First-principles data

r2SCAN gives Ir3La2PtSn4 (space group P-4m2) a DOS at the Fermi level (SOC included) of 0.60 per eV per atom.
r2SCAN gives BMg2O5Sc (space group Pbam) an elastic stiffness constant C44 of 54.1 GPa, an elastic stiffness constant C55 of 70.9 GPa and an elastic stiffness constant C66 of 123 GPa.
r2SCAN gives Cu2F9K3Pd (space group P4/mmm) a distance between the nearest copper and fluorine atoms of 1.88 Å, a distance between the nearest palladium and fluorine atoms of 2.09 Å and a distance between the nearest potassium and fluorine atoms of 2.81 Å.
r2SCAN+rVV10 predicts that BaBiNa3Sb2Yb2 (space group Amm2) has a magnitude of the Bi quadrupole coupling constant of 225 MHz, a position of the highest-frequency peak in the bismuth NQR spectrum of 37.4 MHz, an electric field gradient (EFG) V_zz at antimony nuclei of -3.08 ×10²¹ V/m², an electric field gradient asymmetry η at the antimony nucleus of 0.17, a magnitude of the Sb quadrupole coupling constant of 40.5 MHz and a position of the highest-frequency peak in the antimony NQR spectrum of 12.1 MHz.
r2SCAN gives Ga5Mg4Zn2 (space group P2/m) a volume per atom of 17.8 Å³/atom.
r2SCAN predicts that C2IrTa4 (space group Cmcm) has a real permittivity ε′ at 633 nm of 2.1 and an imaginary part of the dielectric function at 633 nm of 21.
r2SCAN gives Au2GaPd5 (space group I4/mmm) an absorption cross section per unit volume of a small sphere in water from 400 to 700 nm of 18 μm²/μm³ and an absorption cross section per unit volume of a small sphere in water from 700 to 1350 nm of 3.5 μm²/μm³.
r2SCAN+U gives Mg2MoO6W (space group P1) an elastic stiffness constant C24 of -1.1 GPa, an elastic stiffness constant C25 of 17.0 GPa, an elastic stiffness constant C26 of -10.4 GPa, an elastic stiffness constant C34 of -2.9 GPa, an elastic stiffness constant C35 of 6.1 GPa and an elastic stiffness constant C36 of -4.8 GPa.
r2SCAN gives CsCuF6Zn (space group P312) a m*_DOS (electrons) of 26 m_e, an effective density of states in the conduction band at 300 K of 3.3e+21 per cm³, a spacing of the two lowest conduction bands in the spin channel of the CBM of 0.03 eV, a hole mass of 47 m_e, a density of states effective mass of holes of 24 m_e and an effective density of states in the valence band at 300 K of 3e+21 per cm³.
r2SCAN gives CaNi9Sn2 (space group P4/mbm) a Fermi-level DOS projected onto Ca 3d orbitals (per eV per Ca atom) of 0.18, a Fermi-level DOS projected onto Ni 3d orbitals (per eV per Ni atom) of 0.69, a Fermi-level DOS projected onto Sn 5s orbitals (per eV per Sn atom) of 0.053 and a Fermi-level DOS projected onto Sn 5p orbitals (per eV per Sn atom) of 0.36.
r2SCAN+rVV10 gives Ba3Bi2Ge2 (space group Immm) a density of states at the Fermi energy of 0.42 per eV per atom.
r2SCAN predicts that La6CuAg (space group I4/mmm) has a free-carrier plasma frequency of 3.19 eV, a Fermi velocity v_F (rms) of 3.68 ×10⁵ m/s, an interconnect figure of merit ρλ of 19.2 ×10⁻¹⁶ Ω m², a minimum unscreened plasma frequency of 1.14 eV, a Drude plasma energy (maximum over directions) of 3.83 eV and a figure of merit ρλ along the optimal transport axis of 13.6 ×10⁻¹⁶ Ω m².
r2SCAN gives Hf2CoCu3Al2 (space group P3m1) a logarithmic volume derivative of the magnetic moment of 3.15 and a bulk modulus of 144 GPa.
r2SCAN predicts that SrNb2O6 (space group C2/m) has a ⟨V_Bader⟩(Sr) of 17.3 Å^3, a ⟨V_Bader⟩(Nb) of 9.6 Å^3 and a ⟨V_Bader⟩(O) of 16.0 Å^3.
r2SCAN predicts that Co4GaGeMn2 (space group R-3m) (remark: metallic, and in good metals electrons carry most of the heat) has a bulk modulus divided by modulus of rigidity of 1.89, a longitudinal elastic wave velocity (v_l) of 6.26 km s⁻¹, a transverse acoustic velocity of 3.49 km s⁻¹, a mean sound speed of 3.88 km s⁻¹, a characteristic Debye temperature Θ of 513 K and a glass limit of κ_lat of 1.5 W m⁻¹ K⁻¹.
r2SCAN gives Ca3Ni4Sn4 (space group I-43m) a density of states at the Fermi energy of 0.61 per eV per atom.
r2SCAN gives InPdYZn (space group F-43m) a free-carrier plasma frequency of 5.11 eV, a Fermi velocity v_F (rms) of 7.28 ×10⁵ m/s and an interconnect figure of merit ρλ of 14.3 ×10⁻¹⁶ Ω m².
r2SCAN+rVV10 predicts that Bi4InSr2 (space group I4/mmm) has a real permittivity ε′ at 633 nm of -12 and an imaginary part of the dielectric function at 633 nm of 12.
r2SCAN gives InNb6Sn (space group Pm-3) an electric field gradient (EFG) V_zz at niobium nuclei of 7.03 ×10²¹ V/m², an electric field gradient asymmetry η at the niobium nucleus of 0.05, a magnitude of the Nb quadrupole coupling constant of 54.4 MHz, a position of the highest-frequency peak in the niobium NQR spectrum of 9.06 MHz, an electric field gradient (EFG) V_zz at indium nuclei of 0.00 ×10²¹ V/m² and an electric field gradient (EFG) V_zz at tin nuclei of 0.00 ×10²¹ V/m².
r2SCAN+U gives BaInO6SrW (space group C2/c) an electron effective mass m_e* along the a direction of 1.9 m_e and an electron effective mass along b of 2.4 m_e.
r2SCAN predicts that Ca5YPt6 (space group Cmmm) has a real permittivity ε′ at 633 nm of -17 and an imaginary part of the dielectric function at 633 nm of 13.
r2SCAN predicts that CGaTaV (space group P6_3mc) has a spontaneous magnetization of 0.071 T and a spin polarization at the Fermi level of -12 %.
r2SCAN predicts that Ta3NbGe2C2 (space group P3m1) (remark: metallic, and in good metals electrons carry most of the heat) has a bulk modulus divided by modulus of rigidity of 1.96, a longitudinal elastic wave velocity (v_l) of 5.60 km s⁻¹, a transverse acoustic velocity of 3.09 km s⁻¹, a mean sound speed of 3.44 km s⁻¹, a characteristic Debye temperature Θ of 423 K and a glass limit of κ_lat of 1.1 W m⁻¹ K⁻¹.
r2SCAN+rVV10 gives C6H3F3 (space group C2/c) an elastic stiffness constant C44 of 0.1 GPa, an elastic stiffness constant C55 of 3.0 GPa, an elastic stiffness constant C66 of 11.1 GPa, an elastic stiffness constant C15 of 3.8 GPa, an elastic stiffness constant C25 of 1.4 GPa and an elastic stiffness constant C35 of -1.7 GPa.
r2SCAN gives Au4Ba (space group I4/mmm) a real permittivity ε′ at 633 nm of -6.1 and an imaginary part of the dielectric function at 633 nm of 11.
r2SCAN predicts that HfNiP2 (space group P4/nmm) has a R at λ = 450 nm of 51 %, a R at λ = 550 nm of 52 %, a R at λ = 633 nm of 55 % and a R at λ = 650 nm of 57 %.
r2SCAN gives I3O9Tl2 (space group P-1) a m*_DOS (electrons) of 2.2 m_e, an effective density of states in the conduction band at 300 K of 8.2e+19 per cm³, an energy distance from the lowest conduction band to the next of 1.23 eV, a hole mass of 4.4 m_e, a density of states effective mass of holes of 5.2 m_e and an effective density of states in the valence band at 300 K of 3e+20 per cm³.
r2SCAN gives F4LiPd (space group P2_1/c) an average electron effective mass of 3.20 m_e.
r2SCAN predicts that GaIrTa (space group P-6m2) has a mean imaginary part of the interband dielectric function from 800 to 2500 nm of 7.9.
r2SCAN gives AcAuSi (space group P6_3/mmc) a volume per atom of 25.2 Å³/atom.
r2SCAN gives Pd2RhZn5 (space group I4/mmm) a Fermi-level DOS projected onto Rh 4d orbitals (per eV per Rh atom) of 0.38, a Fermi-level DOS projected onto Pd 4d orbitals (per eV per Pd atom) of 0.11 and a Fermi-level DOS projected onto Zn 3d orbitals (per eV per Zn atom) of 0.007.
r2SCAN+rVV10 predicts that Cd3MgS4 (space group P-43m) has an average Bader charge of Mg of 1.67 e, an average Bader charge of Cd of 0.93 e and an average Bader charge of S of -1.12 e.